Task: estimate the ωB97X-D3(BJ) result for gaseous Hf(OMe)4(CO)⁻ (doublet, anion of: carbonyltetramethoxohafnium).
Answer: ∠(O–Hf–O)_max 163 degrees